Simulation summary

An O atom (bonded to 2 Ga and 1 Zn; 3.21 Å from the defect) at an O vacancy (charge 0; the missing O was bonded to 1 In and 2 Ga; nearest metals Ga at 1.5 Å, In at 1.7 Å, Ga at 2.5 Å, Zn at 3.3 Å and In at 3.4 Å) in low-density amorphous InGaZnO4 (5.53 g/cm³) was studied in DFT-r2SCAN (remark: not checked against measurements; a learned potential made the glass; with the core hole its sign may differ), where its initial-state O 1s binding-energy shift (relative to its element's mean in the defect-free film) equals 0.30 eV and its initial-state O 1s binding-energy shift (relative to the same atom without the defect) equals 0.15 eV.